Simulation summary

Compound  Functional  Remark  Result  experiment
Zn₃In₂S₆ (2L)  r2SCAN+rVV10  this method failed a lab check: work of separation  ideal work of separation 0.293 J/m^2  -
monoclinic SrGeO₃(101̄) covered by tetragonal NbAs(001)  r2SCAN+rVV10  this method failed a lab check: work of separation  work of separation W_sep 0.56 J/m^2  -
tetragonal Si₃Ge(112) [diamond structure (110)] covered by cubic Cu₃NbS₄(110)  r2SCAN+rVV10  -  work of separation W_sep 0.89 J/m^2; dipole-induced potential shift at the interface 0.88 eV  -
Ni(001) on top of rutile-structured TiO₂(110)  r2SCAN+rVV10  this method failed a lab check: a work of adhesion's change between two substrates  work of separation W_sep 1.44 J/m^2; work of adhesion Wad (at most 2γ_metal) 1.44 J/m^2; θc 120 deg  Ni on TiO2: work of adhesion 1.76 J/m² (liquid metal, sessile drop)
spinel ZnAl₂S₄(100) covered by cubic LaSb(100)  r2SCAN+rVV10  this method failed a lab check: work of separation  work of separation W_sep 0.72 J/m^2  -
Fm-3m YSe(100) on I41md NbAs(001)  r2SCAN+rVV10  the work of separation and contact potential missed their lab checks  work of separation W_sep 1.35 J/m^2; ΔΦ (film relative to the substrate) -1.23 eV  -
rhombohedral Ga₂O₃(011̄2) covered by monoclinic Ni₃Sn₄(100)  r2SCAN+rVV10  this method failed a lab check: work of separation  work of separation W_sep 1.04 J/m^2  -
Tl(0001) on top of α-silicon nitride-structured Si₃N₄(101̄0)  r2SCAN+rVV10  this method failed its lab check  work of separation W_sep 0.95 J/m^2; work of adhesion Wad (at most 2γ_metal) 0.94 J/m^2; θc 0 deg  -